DFT results

DFT-HSE06 gives the arsenic interstitial in Zn₂SnO₄ in P4₁22 (Δμi = 0 for all elements, relative to the elemental phases) (remark: a lower state may be missing; the guest may have taken a host atom's site; an unsure finite-size correction; not checked against measurements) a formation energy with Fermi level in mid gap of 1.47 eV, a most stable charge with Fermi level in mid gap of 5 e and a formation energy with Fermi level at valence band top (charge +5) of -6.81 eV.

DFT-HSE06 predicts that Gd on Ge's site in Ge4SeS3 in P-1 (an ordered alloy, on the 2i site with 3 S neighbours at a mean 2.44 Å, with the pure elements as reservoirs) (remark: the guest's 4f shell is frozen; not checked against measurements) has a formation energy with Fermi level in mid gap of -3.94 eV, a most stable charge with Fermi level in mid gap of 1 e and a formation energy with Fermi level at valence band top (charge +1) of -4.75 eV.

DFT-HSE06 gives a tin-for-gallium substitution in luzonite Ga₀.₇₅Al₀.₂₅As (atomically ordered alloy, each species in equilibrium with its pure elemental phase) (remark: not checked against measurements) a formation energy with Fermi level in mid gap of 1.04 eV, a most stable charge with Fermi level in mid gap of 1 e and a formation energy with Fermi level at valence band top (charge +1) of 0.21 eV.

rev-vdW-DF2 with HSE06 band edges predicts that a rhodium-for-beryllium substitution in alpha-BeO (Δμi = 0 for all elements, relative to the elemental phases) (remark: not checked against measurements) has a formation energy with Fermi level in mid gap of 9.61 eV and a most stable charge with Fermi level in mid gap of 0.00 e.

r²SCAN with HSE06 band edges gives a selenium-for-oxygen substitution in ferroelectric LiTaO₃ (Δμi = 0 for all elements, relative to the elemental phases) (remark: not checked against measurements) a formation energy with Fermi level in mid gap of 5.71 eV and a most stable charge with Fermi level in mid gap of 2 e.

rev-vdW-DF2 with HSE06 band edges gives S on Sb's site in Al2SbAs in P-4m2 (an ordered alloy, with the pure elements as reservoirs) (remark: not checked against measurements) a formation energy with Fermi level in mid gap of -1.38 eV and a most stable charge with Fermi level in mid gap of 1 e.

rev-vdW-DF2 with HSE06 band edges predicts that a silicon-for-cadmium substitution in zincblende CdTe in F-43m (Δμi = 0 for all elements, relative to the elemental phases) (remark: not checked against measurements) has a formation energy with Fermi level in mid gap of 1.91 eV and a most stable charge with Fermi level in mid gap of 2 e.

r²SCAN with HSE06 band edges predicts that Ta on Al's site in Al8SbAs7 in F-43m (an ordered alloy, on the 16e site with 4 As neighbours at a mean 2.48 Å, with the pure elements as reservoirs) (remark: not checked against measurements) has a formation energy with Fermi level in mid gap of 2.66 eV and a most stable charge with Fermi level in mid gap of 0.00 e.

DFT-HSE06 predicts that an iridium-for-magnesium substitution in ordered Mg₀.₅Zn₀.₅Se in P-4m2 (atomically ordered alloy, each species in equilibrium with its pure elemental phase) (remark: a hybrid suits this metal reservoir poorly; not checked against measurements) has a formation energy with Fermi level in mid gap of 4.36 eV, a most stable charge with Fermi level in mid gap of 0.00 e, a formation energy with Fermi level at valence band top (charge +2) of 2.95 eV, a formation energy with Fermi level at valence band top (charge +1) of 3.34 eV, a formation energy with Fermi level at valence band top (charge 0) of 4.36 eV and a formation energy with Fermi level at valence band top (charge -1) of 6.88 eV.

rev-vdW-DF2 with HSE06 band edges predicts that a hafnium-for-silicon substitution in zircon (ZrSiO₄) (Δμi = 0 for all elements, relative to the elemental phases) (remark: not converged with the cell's size; not checked against measurements) has a formation energy with Fermi level in mid gap of 0.98 eV and a most stable charge with Fermi level in mid gap of 0.00 e.

DFT-HSE06 predicts that a niobium-for-germanium substitution in rutile GeO₂ in P4₂/mnm (Δμi = 0 for all elements, relative to the elemental phases) (remark: a hybrid suits this metal reservoir poorly; not checked against measurements) has a formation energy with Fermi level in mid gap of -3.12 eV, a most stable charge with Fermi level in mid gap of 1 e, a formation energy with Fermi level at valence band top (charge +1) of -5.00 eV and a formation energy with Fermi level at valence band top (charge 0) of -2.12 eV.

rev-vdW-DF2 with HSE06 band edges predicts that a tantalum-for-gallium substitution in ordered Ga₀.₂₅Al₀.₇₅P in P-43m (atomically ordered alloy, each species in equilibrium with its pure elemental phase) (remark: not checked against measurements) has a formation energy with Fermi level in mid gap of 2.31 eV and a most stable charge with Fermi level in mid gap of 1 e.